Computed values

Y5Ni2Al3 (Cmcm) by DFT (r2SCAN) -> reflectivity (450 nm) 46 %, reflectivity (550 nm) 52 %, reflectivity (633 nm) 52 %, reflectivity (650 nm) 53 %
rhombohedral CoPd (R-3m, #166) by DFT (r2SCAN) -> reflectivity (450 nm) 67 %, reflectivity (550 nm) 67 %, reflectivity (633 nm) 68 %, reflectivity (650 nm) 69 %
hexagonal Ba2ZnGe3 (P63/mmc, #194) by DFT (r2SCAN) -> reflectivity (450 nm) 44 %, reflectivity (550 nm) 42 %, reflectivity (633 nm) 47 %, reflectivity (650 nm) 48 %
Ta3Au (P4/mmm) by DFT (r2SCAN) -> reflectivity (450 nm) 51 %, reflectivity (550 nm) 50 %, reflectivity (633 nm) 59 %, reflectivity (650 nm) 61 %
monoclinic Hf4In5Al2 (P2/m, #10) by DFT (r2SCAN) -> reflectivity (450 nm) 52 %, reflectivity (550 nm) 55 %, reflectivity (633 nm) 55 %, reflectivity (650 nm) 55 %
tetragonal MoRu3Ga2 (P4/mmm, #123) by DFT (r2SCAN) -> reflectivity (450 nm) 55 %, reflectivity (550 nm) 55 %, reflectivity (633 nm) 53 %, reflectivity (650 nm) 53 %
hexagonal LuNiPb (P-62m, #189) by DFT (r2SCAN) -> reflectivity (450 nm) 51 %, reflectivity (550 nm) 47 %, reflectivity (633 nm) 56 %, reflectivity (650 nm) 58 %
InGa3Al (C2/m) by DFT (r2SCAN) -> reflectivity (450 nm) 85 %, reflectivity (550 nm) 84 %, reflectivity (633 nm) 84 %, reflectivity (650 nm) 84 %
tetragonal Y2Ni3PtP4 (P-4m2, #115) by DFT (r2SCAN) -> reflectivity (450 nm) 49 %, reflectivity (550 nm) 48 %, reflectivity (633 nm) 51 %, reflectivity (650 nm) 51 %
monoclinic TaAlGe (C2/c, #15) by DFT (r2SCAN) -> reflectivity (450 nm) 45 %, reflectivity (550 nm) 49 %, reflectivity (633 nm) 50 %, reflectivity (650 nm) 50 %
monoclinic CuAuSb4 (P21/c, #14) by DFT (r2SCAN) -> reflectivity (450 nm) 68 %, reflectivity (550 nm) 67 %, reflectivity (633 nm) 68 %, reflectivity (650 nm) 68 %
Y3ZrIr8 (R3m) by DFT (r2SCAN) -> reflectivity (450 nm) 70 %, reflectivity (550 nm) 64 %, reflectivity (633 nm) 69 %, reflectivity (650 nm) 68 %
tetragonal ordered Hf0.5Zr0.5Au2 (P4/mmm, #123) by DFT (r2SCAN) -> reflectivity (450 nm) 50 %, reflectivity (550 nm) 51 %, reflectivity (633 nm) 46 %, reflectivity (650 nm) 45 %
tetragonal TiCuAl2 (P4/mmm, #123) by DFT (r2SCAN) -> reflectivity (450 nm) 44 %, reflectivity (550 nm) 48 %, reflectivity (633 nm) 45 %, reflectivity (650 nm) 45 %
tetragonal Ca3MgAg4 (P4/mmm, #123) by DFT (r2SCAN) -> reflectivity (450 nm) 72 %, reflectivity (550 nm) 78 %, reflectivity (633 nm) 80 %, reflectivity (650 nm) 81 %
tetragonal Ti2TcGa (P4/mmm, #123) by DFT (r2SCAN) -> reflectivity (450 nm) 55 %, reflectivity (550 nm) 57 %, reflectivity (633 nm) 53 %, reflectivity (650 nm) 52 %